[LAK on r2SCAN geometries] amorphous InGaZnO4 (cooled at 270 K/ps), O atom (bonded to 3 Ga; 3.73 Å from the defect) at interstitial H (charge +1; as a hydroxyl; nearest metals Ga at 2.5 Å, Ga at 2.6 Å, Ga at 2.7 Å, In at 2.8 Å and Zn at 2.8 Å) (remark: such values missed their lab check; a learned potential made the glass): C_Q (e²qQ/h) of ¹⁷O = 5.24 MHz
[r2SCAN] a-InGaZnO (In:Ga:Zn = 3:1:2), O atom (bonded to 1 Ga and 2 Zn; to 2 Ga and 2 Zn without the defect; 2.43 Å from the defect) at interstitial H (charge -1; as a hydroxyl; nearest metals Zn at 2.4 Å, Zn at 2.4 Å, In at 2.6 Å, In at 2.7 Å and In at 2.9 Å) (remark: such values missed their lab check; a learned potential made the glass; the structure isn't a minimum in HSE06; it may ionize in a larger cell; metals trap two of the electrons, and in HSE06 such forms are almost never as stable as charge +1; includes a lasting rearrangement of the glass; the sign means little, as η is near 1): C_Q (e²qQ/h) of ¹⁷O = -3.43 MHz, η (EFG) = 0.90